Computed values

| crystal | space group | system | theory | V/N [Å3/atom] |
|---|---|---|---|---|
| LiLaSb2O7 | I-4m2, No. 119 | - | MACE-MPA-0 (machine-learned potential) | 14.4 |
| Ba2FeNbO6 | I4/mmm | - | PBEsol | 13.2 |
| MnTe2 | Pa-3, No. 205 | - | PBEsol | 20.7 |
| HfNbO4 | P-4m2, No. 115 | [100] axis strained uniaxially by -4.5% | PBEsol | 10.4 |
| ordered In0.25Ga0.75Se0.75S0.25 | P3m1, No. 156 | (0001) in-plane biaxial strain of -1% | r2SCAN+D3(BJ) | 24.6 |
| ordered Ba0.5Sr0.5GeO3 | P4/mmm, No. 123 | - | PBEsol | 11.5 |
| La2MoN2O2 | P-6m2, No. 187 | - | PET-OMat-S (machine-learned potential) | 15.7 |
| IrCu2Al | R3m, No. 160 | at a pressure of 7.5 GPa | r2SCAN | 12.3 |
| ScBiAl2O6 | R3, No. 146 | - | PBE | 11.3 |
| Co2Ag3 | R-3m, No. 166 | - | MACE-MPA-0 (machine-learned potential) | 15.3 |
| Sc5AlN6 | C2/m, No. 12 | - | PET-OMat-S (machine-learned potential) | 11.1 |
| PdNi3Ge2Si2 | Pm, No. 6 | (001) in-plane biaxial strain of -1% | PET-MAD-S 1.6 (machine-learned potential) | 13.2 |
| GeCSi6 | Cm | -3.6% biaxial strain in the (100) plane | PET-MAD-S 1.6 (machine-learned potential) | 17.1 |
| RuPtAgAl | F-43m, No. 216 | - | PBEsol | 14.6 |
| MnBi2Se4 | R-3m | - | vdW-DF2 | 29.6 |
| ordered Sn0.25Ge0.5Si0.25O2 | P3m1, No. 156 | - | MACE-MPA-0+D3(BJ) (machine-learned potential) | 22.0 |